P2O5-SiO2 glass with an atomic ratio Si:P of 8:1 (model composition Si₃₂P₄O₇₄), reaction P=O + H2 → P(H)-OH of one molecule with one P=O bond, at one 1.45 Å bond picked as typical, with the attacked P bonded to O at 1.45, O at 1.57, O at 1.57 and O at 1.58 Å, and the double bond's O to 1 P, in the product; r2SCAN+rVV10 (remark: the glass is a bond-switching model); d(P_attacked–O_double bond): 1.62 Å; P–H attack distance (target atom to the attacking atom of the molecule): 1.41 Å; r(attacking H···transferred H): 2.04 Å; distance from the double bond's O to the transferred H: 0.97 Å